{"formula": "GdCoO3", "sg": "Pnma", "xc": "r2SCAN+U shifted to the HSE06 gap", "refractive index at 589 nm (along a)": 2.51, "refractive index at 589 nm (along b)": 2.49, "refractive index at 589 nm (along c)": 2.48}
{"formula": "NaCuRe2O8", "sg": "C2/m, monoclinic", "xc": "r2SCAN shifted to the HSE06 gap", "refractive index at 589 nm (at 12° from c)": 1.95, "refractive index at 589 nm (at 15° from a)": 2.56, "refractive index at 589 nm (along b)": 2.92}
{"formula": "HoCrO4F", "sg": "C2/m", "xc": "r2SCAN shifted to the HSE06 gap", "refractive index at 589 nm (along b)": 1.95, "refractive index at 589 nm (along a)": 2.06, "refractive index at 589 nm (perpendicular to the ab plane)": 2.09}
{"formula": "TaF5", "sg": "Pnma, orthorhombic", "xc": "r2SCAN+rVV10 shifted to the HSE06 gap", "refractive index at 589 nm (along a)": 1.52, "refractive index at 589 nm (along b)": 1.52, "refractive index at 589 nm (along c)": 1.53}
{"formula": "SrCaPI", "sg": "R3m, rhombohedral", "xc": "r2SCAN+rVV10 shifted to the HSE06 gap", "refractive index at 589 nm (across c)": 2.55, "refractive index at 589 nm (along c)": 2.51}
{"formula": "C8H12N2O2", "sg": "P2_1/c, monoclinic", "xc": "r2SCAN+rVV10 shifted to the HSE06 gap", "refractive index at 589 nm (at 10° from a)": 1.61, "refractive index at 589 nm (along b)": 2.09, "refractive index at 589 nm (at 18° from c)": 2.09}
{"formula": "orthorhombic CsPbBr3", "xc": "r2SCAN+rVV10 shifted to the HSE06 gap", "refractive index at 589 nm (along a)": 2.04, "refractive index at 589 nm (along b)": 2.10, "refractive index at 589 nm (along c)": 2.07}
{"formula": "CaInP", "sg": "P3m1", "xc": "r2SCAN+rVV10 shifted to the HSE06 gap", "refractive index at 589 nm (across c)": 4.31, "refractive index at 589 nm (along c)": 4.49}
{"formula": "zircon-type LuPO4", "sg": "I41/amd", "measured": "refractive index 1.675 (at 589 nm, in the basal plane), refractive index 1.855 (at 589 nm, along c)", "xc": "r2SCAN shifted to the HSE06 gap", "refractive index at 589 nm (across c)": 1.75, "refractive index at 589 nm (along c)": 1.82}
{"formula": "Rb2Hg(SeO3)2", "sg": "R-3m", "xc": "r2SCAN shifted to the HSE06 gap", "refractive index at 589 nm (across c)": 1.91, "refractive index at 589 nm (along c)": 1.77}
{"formula": "Li2CuHfO4", "sg": "I-4m2, tetragonal", "xc": "r2SCAN shifted to the HSE06 gap", "refractive index at 589 nm (across c)": 2.45, "refractive index at 589 nm (along c)": 1.94}
{"formula": "Cs2VF4", "sg": "I4/mmm, tetragonal", "xc": "r2SCAN+U shifted to the HSE06 gap", "refractive index at 589 nm (across c)": 1.59, "refractive index at 589 nm (along c)": 1.60}
{"formula": "K2CaUS4", "sg": "P2/m, monoclinic", "xc": "r2SCAN+rVV10 shifted to the HSE06 gap", "refractive index at 589 nm (at 39° from c)": 2.03, "refractive index at 589 nm (at 21° from a)": 2.16, "refractive index at 589 nm (along b)": 2.26}
{"formula": "CsK2Ag3P2", "sg": "R-3m", "xc": "r2SCAN+rVV10 shifted to the HSE06 gap", "refractive index at 589 nm (across c)": 3.47, "refractive index at 589 nm (along c)": 3.08}
{"formula": "LiBaNiF6", "sg": "Cc, monoclinic", "xc": "r2SCAN+U shifted to the HSE06 gap", "refractive index at 589 nm (at 34° from c)": 1.54, "refractive index at 589 nm (along b)": 1.55, "refractive index at 589 nm (at 35° from a)": 1.60}
{"formula": "C12H18Au2CuN6", "sg": "P2_1, monoclinic", "xc": "r2SCAN+rVV10 shifted to the HSE06 gap", "refractive index at 589 nm (nearly perpendicular to the ab plane)": 1.72, "refractive index at 589 nm (along b)": 1.79, "refractive index at 589 nm (at 3° from a)": 1.85}
{"formula": "CaZr2IrO8", "sg": "Cmmm, orthorhombic", "xc": "r2SCAN shifted to the HSE06 gap", "refractive index at 589 nm (along a)": 4.41, "refractive index at 589 nm (along b)": 3.83, "refractive index at 589 nm (along c)": 3.04}
{"formula": "Sr2WMoO6", "sg": "P2_1/c, monoclinic", "xc": "r2SCAN+U shifted to the HSE06 gap", "refractive index at 589 nm (at 4° from a)": 2.50, "refractive index at 589 nm (along b)": 2.52, "refractive index at 589 nm (nearly perpendicular to the ab plane)": 3.14}
{"formula": "LiVP2Se6", "sg": "C2, monoclinic", "xc": "r2SCAN+rVV10 shifted to the HSE06 gap", "refractive index at 589 nm (at 34° from c)": 2.67, "refractive index at 589 nm (at 17° from a)": 2.97, "refractive index at 589 nm (along b)": 3.10}
{"formula": "RbAtBr2", "sg": "R-3m, rhombohedral", "xc": "r2SCAN+rVV10 shifted to the HSE06 gap", "refractive index at 589 nm (across c)": 1.56, "refractive index at 589 nm (along c)": 2.28}
{"formula": "Ba2Mg(OH)6", "sg": "P2_1/c, monoclinic", "xc": "r2SCAN shifted to the HSE06 gap", "refractive index at 589 nm (nearly perpendicular to the bc plane)": 1.70, "refractive index at 589 nm (along b)": 1.71, "refractive index at 589 nm (at 7° from c)": 1.72}
{"formula": "orthorhombic EuScO3", "xc": "r2SCAN shifted to the HSE06 gap", "refractive index at 589 nm (along a)": 2.13, "refractive index at 589 nm (along b)": 2.20, "refractive index at 589 nm (along c)": 2.17}
{"formula": "CoCrO4", "sg": "Pnma, orthorhombic", "xc": "r2SCAN+U shifted to the HSE06 gap", "refractive index at 589 nm (along a)": 2.62, "refractive index at 589 nm (along b)": 2.46, "refractive index at 589 nm (along c)": 2.44}
{"formula": "C20H22N2O", "sg": "P1, triclinic", "xc": "r2SCAN+rVV10 shifted to the HSE06 gap", "refractive index at 589 nm (at 20° from c)": 1.72, "refractive index at 589 nm (nearly perpendicular to the bc plane)": 1.78, "refractive index at 589 nm (at 14° from b)": 1.82}
{"formula": "Tl2Cu2ZrS4", "sg": "C2/m, monoclinic", "xc": "r2SCAN shifted to the HSE06 gap", "refractive index at 589 nm (at 7° from c)": 3.29, "refractive index at 589 nm (along b)": 3.43, "refractive index at 589 nm (nearly perpendicular to the bc plane)": 3.91}
{"formula": "Tl2GaAlS4", "sg": "I-4", "xc": "r2SCAN+rVV10 shifted to the HSE06 gap", "refractive index at 589 nm (across c)": 2.75, "refractive index at 589 nm (along c)": 2.52}
{"formula": "CsCoPdF6", "sg": "Imma, orthorhombic", "xc": "r2SCAN+U shifted to the HSE06 gap", "refractive index at 589 nm (along a)": 2.05, "refractive index at 589 nm (along b)": 2.72, "refractive index at 589 nm (along c)": 2.31}
{"formula": "Rb3NpF6", "sg": "C2, monoclinic", "xc": "r2SCAN shifted to the HSE06 gap", "refractive index at 589 nm (perpendicular to the ab plane)": 1.47, "refractive index at 589 nm (along b)": 1.47, "refractive index at 589 nm (along a)": 1.49}
{"formula": "IrSbP", "sg": "P21/c", "xc": "r2SCAN shifted to the HSE06 gap", "refractive index at 589 nm (at 19° from c)": 4.67, "refractive index at 589 nm (at 41° from a)": 5.22, "refractive index at 589 nm (along b)": 5.40}
{"formula": "EuY2TaO7", "sg": "Cmcm, orthorhombic", "xc": "r2SCAN shifted to the HSE06 gap", "refractive index at 589 nm (along a)": 2.00, "refractive index at 589 nm (along b)": 1.99, "refractive index at 589 nm (along c)": 1.98}
{"formula": "CdFeCl14", "sg": "P1, triclinic", "xc": "r2SCAN+rVV10 shifted to the HSE06 gap", "refractive index at 589 nm (at 42° from b)": 1.21, "refractive index at 589 nm (at 25° from a)": 1.89, "refractive index at 589 nm (at 45° from c)": 2.20}
{"formula": "Rb3Y3SnS8", "sg": "R-3m, rhombohedral", "xc": "r2SCAN+rVV10 shifted to the HSE06 gap", "refractive index at 589 nm (across c)": 2.34, "refractive index at 589 nm (along c)": 2.19}